{"compound": "cobalt (Co)", "space_group": "Fm-3m", "system": "freestanding 2.2-nm-thick (111)-oriented thin film, 11 atomic layers", "method": "r2SCAN on rescaled PBEsol geometries", "largest atomic moment, m_max [Bohr magnetons]": 1.91, "lowest signed atom-resolved magnetic moment (positive along the largest moment) [Bohr magnetons]": 1.87, "signed sum of atomic magnetic moments in the 11-atom cell [Bohr magnetons]": 20.72}
{"compound": "amorphous InGaZnO4", "system": "O atom (neighbours Ga at 1.80 Å (which has 4 O), Ga at 1.92 Å (5 O), In at 2.05 Å (6 O); 3.41 Å from the defect) at an O vacancy (charge +2; the missing O was bonded to 2 Ga and 1 Zn; nearest metals Ga at 2.3 Å, Zn at 2.6 Å, Ga at 3.0 Å, Ga at 3.4 Å and Zn at 3.4 Å)", "method": "LAK ΔSCF on r2SCAN geometries", "remark": "not checked against measurements; a learned potential made the glass; without the cell's charged background, about 0.2 eV higher per unit of positive charge", "O 1s XPS binding energy shift vs. the mean over O atoms in the defect-free film [eV]": -0.38}
{"compound": "gas-phase dissociation InMe(NHtBu)⁻ → In(NHtBu) + CH3⁻", "method": "ωB97M-V//ωB97X-D3(BJ)", "remark": "not checked against measurements", "fragmentation energy at 0 K [eV]": 2.36}
{"compound": "wurtzite AlN with 8.33% Mg and 8.33% Hf on the cation sublattice", "system": "stress-free, one quasi-random Al40Mg4Hf4N48 cell, lowest unconstrained path found for polarization reversal in 48 formula units", "method": "r²SCAN", "remark": "not checked against measurements", "ferroelectric switching barrier [meV per formula unit]": 80.2}